Calculated properties

formula; symmetry; case; expt.; theory; result
CoPt; No. 62; -; CoPt (phase not stated): density 15.7 g/cm³ (X-ray density); r²SCAN; "density 15.80 g/cc; average nearest-neighbour interatomic distance 2.601 angstrom; cell length a 4.634 angstrom; b 4.295 angstrom; lattice parameter c 5.365 angstrom; mean distance d_avg of the 12 nearest atoms from the Pt site 2.668 angstrom"
VCrGaC; P-3m1; -; -; GGA-PBEsol; "density 6.866 g/cc; average nearest-neighbour interatomic distance 2.132 angstrom; cell length a 2.871 angstrom; lattice parameter c 12.52 angstrom; mean distance d_avg of the 3 nearest atoms from the Cr site 1.954 angstrom"
PBr5 (phosphorus pentabromide); No. 129; -; PBr5 (orthorhombic, Pbcm): density 3.46 g/cm³ (293 K); r²SCAN+D3(BJ); "density 3.741 g/cc; average nearest-neighbour interatomic distance 2.259 angstrom; cell length a 7.844 angstrom; lattice parameter c 6.211 angstrom; average distance from the Br site to its first coordination shell 2.275 angstrom"
TaRu2Ni3Al4; No. 99; -; -; r²SCAN; "density 8.524 g/cc; average nearest-neighbour interatomic distance 2.537 angstrom; cell length a 2.984 angstrom; lattice parameter c 14.60 angstrom; mean distance d_avg of the 14 nearest atoms from the Ta site 2.820 angstrom"
Hf2RuNiBi2; No. 122; -; -; HSE; "density 12.52 g/cc; average nearest-neighbour interatomic distance 2.691 angstrom; cell length a 6.289 angstrom; lattice parameter c 12.54 angstrom; mean distance d_avg of the 4 nearest atoms from the Hf site 2.721 angstrom"
Ca6Al2O; No. 225; -; -; r²SCAN; "density 2.148 g/cc; average nearest-neighbour interatomic distance 2.637 angstrom; cell length a 9.865 angstrom; mean distance d_avg of the 12 nearest atoms from the Al site 3.489 angstrom"
Li3AsO4 (lithium arsenate); No. 218; (001) plane strained biaxially by +3%; unstrained Li3AsO4 (orthorhombic, Pnma): density 3.07 g/cm³; HSE; "density 3.095 g/cc; average nearest-neighbour interatomic distance 1.832 angstrom; shortest bond length from As to its first coordination sphere 1.700 angstrom; distance from arsenic to the furthest atom in its first coordination sphere 1.700 angstrom; perpendicular strain ε⊥ along the (001) normal -1.455 %"
Pr2MnIr2; No. 12; -; -; GGA-PBEsol; "density 12.16 g/cc; average nearest-neighbour interatomic distance 2.678 angstrom; cell length a 7.040 angstrom; b 8.298 angstrom; lattice parameter c 7.014 angstrom; conventional unit-cell parameter β 105.9 °"
TaNb2ZrS8; P-6m2; -; -; r²SCAN+D3(BJ); "density 4.884 g/cc; average nearest-neighbour interatomic distance 2.496 angstrom; cell length a 3.383 angstrom; lattice parameter c 24.50 angstrom; mean distance d_avg of the 6 nearest atoms from the Zr site 2.532 angstrom"
Mn2FePt9; P-3m1; -; -; r²SCAN; "density 17.89 g/cc; average nearest-neighbour interatomic distance 2.749 angstrom; cell length a 5.518 angstrom; lattice parameter c 6.765 angstrom; mean distance d_avg of the 12 nearest atoms from the Pt site 2.760 angstrom"
Cr3W3Ge2; No. 155; -; -; r²SCAN; "density 13.03 g/cc; average nearest-neighbour interatomic distance 2.441 angstrom; cell length a 6.758 angstrom; lattice parameter c 8.246 angstrom; mean distance d_avg of the 14 nearest atoms from the W site 2.777 angstrom"
Sn2O3H2; R-3; -; -; HSE06+D3; "density 4.702 g/cc; average nearest-neighbour interatomic distance 1.793 angstrom; cell length a 9.486 angstrom; lattice parameter c 15.63 angstrom; mean distance d_avg of the 4 nearest atoms from the Sn site 1.889 angstrom"
MgV3O8; No. 12; -; MgV3O8 (orthorhombic): density 3.42 g/cm³ (calculated from X-ray cell); r²SCAN; "density 3.554 g/cc; average nearest-neighbour interatomic distance 1.754 angstrom; cell length a 8.337 angstrom; b 5.562 angstrom; lattice parameter c 6.152 angstrom; conventional unit-cell parameter β 91.57 °"
Zr2MoC2; No. 127; -; -; r²SCAN; "density 7.761 g/cc; average nearest-neighbour interatomic distance 2.323 angstrom; cell length a 6.223 angstrom; lattice parameter c 3.342 angstrom; mean distance d_avg of the 9 nearest atoms from the C site 2.490 angstrom"
Nb6GaBi; No. 200; -; -; r²SCAN; "density 9.508 g/cc; average nearest-neighbour interatomic distance 2.645 angstrom; cell length a 5.266 angstrom; mean distance d_avg of the 12 nearest atoms from the Bi site 2.964 angstrom"
Sn3SiO8; No. 21; -; -; HSE; "density 5.831 g/cc; average nearest-neighbour interatomic distance 1.899 angstrom; cell length a 5.456 angstrom; b 9.746 angstrom; lattice parameter c 5.486 angstrom; mean distance d_avg of the 6 nearest atoms from the Si site 1.830 angstrom"
KLi2IrH6; P-3m1; -; -; HSE; "density 3.115 g/cc; average nearest-neighbour interatomic distance 1.816 angstrom; cell length a 4.840 angstrom; lattice parameter c 6.601 angstrom; mean distance d_avg of the 6 nearest atoms from the K site 2.653 angstrom"
TiZr6Bi; No. 143; -; -; r²SCAN; "density 7.400 g/cc; average nearest-neighbour interatomic distance 2.877 angstrom; cell length a 7.991 angstrom; lattice parameter c 9.790 angstrom"
Fe2Ir2Co2GaSi; No. 115; -; -; GGA-PBEsol; "density 12.11 g/cc; average nearest-neighbour interatomic distance 2.495 angstrom; cell length a 3.892 angstrom; lattice parameter c 6.441 angstrom; mean distance d_avg of the 8 nearest atoms from the Fe site 2.527 angstrom"
Ge3SnSe2Te2; No. 123; -; -; r²SCAN; "density 5.982 g/cc; average nearest-neighbour interatomic distance 2.899 angstrom; cell length a 4.205 angstrom; lattice parameter c 11.77 angstrom; mean distance d_avg of the 6 nearest atoms from the Ge site 2.954 angstrom"
SnSi4; No. 119; -; -; r²SCAN; "density 3.381 g/cc; average nearest-neighbour interatomic distance 2.420 angstrom; cell length a 3.994 angstrom; lattice parameter c 28.46 angstrom; mean distance d_avg of the 4 nearest atoms from the Sn site 2.554 angstrom"
BeSc2SiN4; No. 121; -; -; r²SCAN; "density 3.334 g/cc; average nearest-neighbour interatomic distance 1.868 angstrom; cell length a 4.476 angstrom; lattice parameter c 9.102 angstrom; mean distance d_avg of the 4 nearest atoms from the Sc site 2.067 angstrom"
Mg3WPd12; P4/mmm; -; -; r²SCAN; "density 10.51 g/cc; average nearest-neighbour interatomic distance 2.741 angstrom; cell length a 3.912 angstrom; lattice parameter c 15.84 angstrom; mean distance d_avg of the 12 nearest atoms from the Pd site 2.778 angstrom"
Cs2FeSe2O6; R-3m; -; -; GGA-PBEsol; "density 5.069 g/cc; average nearest-neighbour interatomic distance 2.027 angstrom; cell length a 5.644 angstrom; lattice parameter c 20.50 angstrom; mean distance d_avg of the 3 nearest atoms from the Cs site 3.167 angstrom"